DFT results

| Crystal | Symmetry | Theory | Remark | Result |
|---|---|---|---|---|
| IrAuSn4 | P4/mmm | PBEsol | - | density of states N(E) averaged over approximately E_F ± 0.4 eV 0.429 states/eV per atom |
| AlSnS2 | I4/mcm | PBEsol | - | density of states N(E) averaged over approximately E_F ± 0.4 eV 0.304 states/eV per atom |
| AgCuAlIn3 | I212121 | rev-vdW-DF2 | - | density of states N(E) averaged over approximately E_F ± 0.4 eV 0.339 states/eV per atom |
| ordered Hf0.25Zr0.75Pd2 | Immm | rVV10 | - | density of states N(E) averaged over approximately E_F ± 0.4 eV 0.559 states/eV per atom |
| Ba2CaScSb2 | P-4m2 | vdW-DF3-opt1 | doubtful: the average over energy may be far from the value at the Fermi level itself, and can even change the other way | density of states N(E) averaged over approximately E_F ± 0.4 eV 1.313 states/eV per atom |
| BaAuO2 | C2/m | PBEsol | - | density of states N(E) averaged over approximately E_F ± 0.4 eV 1.075 states/eV per atom |
| Li3Lu3Zn2Ag | P-62m | r²SCAN+SOC | - | density of states N(E) averaged over approximately E_F ± 0.4 eV 0.734 states/eV per atom; energy of mixing ΔE_mix (reference states: LiLuZn and LiLuAg, both in space group P-62m) -2.948 meV/atom |
| Rb2AgTeH | P4/mmm | vdW-DF2 | - | density of states N(E) averaged over approximately E_F ± 0.4 eV 0.241 states/eV per atom |
| Hf3ZrGe4Sb4 | I4mm | HSE06 | - | density of states N(E) averaged over approximately E_F ± 0.4 eV 0.276 states/eV per atom |
| L12 Co3Al | - | r2SCAN | - | density of states N(E) averaged over approximately E_F ± 0.4 eV 0.581 states/eV per atom; spin polarization near the Fermi level -43.71 %; maximum zone-centre vibrational frequency of the computational cell 371.3 1/cm; maximum local spin moment 1.612 μB |
| CsCl-type CoSi | Pm-3m | LDA (VWN) | - | density of states N(E) averaged over approximately E_F ± 0.4 eV 0.794 states/eV per atom; spin polarization near the Fermi level -18.83 %; maximum local spin moment 0.342 μB |
| PdPtAg2 | F222 | vdW-DF3-opt1 | - | density of states N(E) averaged over approximately E_F ± 0.4 eV 0.776 states/eV per atom; energy of mixing ΔE_mix (reference states: PdAg and PtAg, both in space group I41/amd) 0.781 meV/atom |
| ordered Ta0.5Nb1.5Ru | Amm2 | rev-vdW-DF2 | - | density of states N(E) averaged over approximately E_F ± 0.4 eV 0.893 states/eV per atom |
| La2Cu | Pnnm | PBEsol | - | density of states N(E) averaged over approximately E_F ± 0.4 eV 1.447 states/eV per atom; maximum zone-centre vibrational frequency of the computational cell 146.8 1/cm; Drude plasma energy ħω_p averaged over directions 2.995 eV; direction-averaged ρλ 16.04 10⁻¹⁶ Ω m² |
| TiTe2 | Fd-3m | vdW-DF2 | - | density of states N(E) averaged over approximately E_F ± 0.4 eV 0.663 states/eV per atom |
| CoAgTe4 | P2/m | r²SCAN+rVV10 | - | density of states N(E) averaged over approximately E_F ± 0.4 eV 0.430 states/eV per atom |
| SrY3Si4 | Cm | LDA | - | density of states N(E) averaged over approximately E_F ± 0.4 eV 0.570 states/eV per atom; energy of mixing ΔE_mix (reference states: YSi and SrSi, both in space group Cmcm) 67.82 meV/atom |
| Ta4ZrNbW2Co4 | Amm2 | PBEsol | - | density of states N(E) averaged over approximately E_F ± 0.4 eV 0.939 states/eV per atom |
| Hf3Rh6Zn2Ga | Immm | r2SCAN | - | density of states N(E) averaged over approximately E_F ± 0.4 eV 0.437 states/eV per atom |
| Nb2RuAl3 | P63/mmc | PBEsol | - | density of states N(E) averaged over approximately E_F ± 0.4 eV 0.655 states/eV per atom; Voigt–Reuss–Hill shear modulus 94.45 GPa; isotropic Young's modulus in the Voigt–Reuss–Hill (VRH) scheme 240.7 GPa; elastic tensor component C11 293.5 GPa; elastic tensor component C12 100.8 GPa; elastic tensor component C13 133.4 GPa |
| TiVRhPt | Pmmm | HISS | - | density of states N(E) averaged over approximately E_F ± 0.4 eV 0.480 states/eV per atom; maximum zone-centre vibrational frequency of the computational cell 275.9 1/cm; energy of mixing ΔE_mix (reference states: V2RhPt and Ti2RhPt, both in space group P4/mmm) -37.86 meV/atom |
| W2Co6Al3Cu | I4mm | r2SCAN | - | density of states N(E) averaged over approximately E_F ± 0.4 eV 0.648 states/eV per atom; Voigt–Reuss–Hill shear modulus 129.9 GPa; isotropic Young's modulus in the Voigt–Reuss–Hill (VRH) scheme 328.5 GPa; maximum zone-centre vibrational frequency of the computational cell 430.4 1/cm; Hill-averaged Poisson ratio 0.264; longitudinal sound velocity v_l (polycrystalline) 6.289 km/s |
| Zr4Te7Se | P3m1 | LDA | - | density of states N(E) averaged over approximately E_F ± 0.4 eV 0.304 states/eV per atom |
| Au3Zn2 | C2/m | PBEsol | - | density of states N(E) averaged over approximately E_F ± 0.4 eV 0.246 states/eV per atom |